First-principles data

At the DFT (r2SCAN) level, ScMgIr₂Ga₂ (space group P3̄m1) shows a reflectance at 450 nm of 48 %, a reflectance at 550 nm of 57 %, a reflectance at 633 nm of 58 % and a reflectance at 650 nm of 58 %.
According to r2SCAN+rVV10, ZrTeSe (space group P3m1) has a Zr–Se nearest-neighbor distance of 2.69 Å and a Zr–Te nearest-neighbor distance of 2.91 Å.
At the DFT (r2SCAN) level, BiGa₃(BO₃)₄ (space group R32) shows a compression modulus of 192 GPa.
According to DFT (r2SCAN), VZnSn₄ (space group P4/mcc) has a Zn quadrupolar coupling constant C_Q (absolute value) of 1.23 MHz, a highest Zn NQR frequency of 0.368 MHz, a principal component of the electric field gradient at the tin site of -17.7 ×10²¹ V/m² and an asymmetry parameter of the electric field gradient at Sn of 0.61.
At the DFT (r2SCAN) level, Ti2Zn (space group Cmcm) shows an avg. Im ε_inter for λ from 800 to 2500 nm of 44.
According to r2SCAN+rVV10, Na3DyI6 (space group C2) has a Dy 5d electron count per atom (filled states) of 1.8, an I 5p electron count per atom (filled states) of 5.5 and a centre of gravity of the occupied I 5p states with respect to the top of the valence band of -1.15 eV.
According to r2SCAN+rVV10, La₆Ge₂BiTe₃ (space group C2/m) has a plasma frequency ω_p of 2.55 eV, a v_F,rms of 5.97 ×10⁵ m/s, a figure of merit ρ_0λ of 46.6 ×10⁻¹⁶ Ω m², a lowest Drude plasma frequency of 2.20 eV, a largest principal value of ω_p of 2.82 eV and a ρ × λ (best axis) of 39.4 ×10⁻¹⁶ Ω m².
According to r2SCAN+rVV10, Ba₂IrPdN (space group P4/mmm) has a PDOS(E_F) of barium 5d orbitals per eV per atom of Ba of 0.43, a PDOS(E_F) of iridium 5d orbitals per eV per atom of Ir of 0.50, a PDOS(E_F) of palladium 4d orbitals per eV per atom of Pd of 0.34 and a PDOS(E_F) of nitrogen 2p orbitals per eV per atom of N of 0.22.